Computed values

When AgTa$_2$B$_3$ (space group Pmmn, No. 59) is calculated with r2SCAN+rVV10, the energy of formation is -0.59 eV/atom.
When Tl$_6$TeO$_{12}$ (space group R$\bar{3}$, No. 148) is calculated with r2SCANh, the energy of formation is -0.86 eV/atom.
We ran r2SCAN on MnZnCu$_3$S$_5$ (space group R3m, No. 160) and found that its energy of formation is -0.56 eV/atom.
We ran r2SCAN+U on Mg$_2$LiO$_2$F (space group P$\bar{3}$m1, No. 164) and found that its energy of formation is -2.85 eV/atom.
We ran r2SCAN on LaSeS (space group P2$_1$/c, No. 14) and found that its energy of formation is -2.10 eV/atom.
When GeW$_2$S$_6$ (space group P$\bar{3}$m1, No. 164) is calculated with r2SCAN+rVV10, the energy of formation is -0.67 eV/atom.
When NiCoB$_2$ (space group Amm2, No. 38) is calculated with r2SCAN, the energy of formation is -0.25 eV/atom.
We ran HSE06 on thortveitite-type Zn$_2$P$_2$O$_7$ and found that its energy of formation is -2.10 eV/atom. In experiments on Zn2P2O7 (C2/c), the formation enthalpy is -600 kcal/mol, or -2.365 eV/atom (single crystal, 298.15 K).